DFT results

HfZr4Se7Te3 (P3m1) by HSE06+D3(BJ) → density of states within about 0.4 eV of the Fermi level 0.140 states/eV per atom
Pd3NiSe8 (C2/m), substitutional Cl impurity at the Se site (site 2 of 3), substitution level 1/24 by r²SCAN+D3(BJ) → density of states within about 0.4 eV of the Fermi level 0.410 states/eV per atom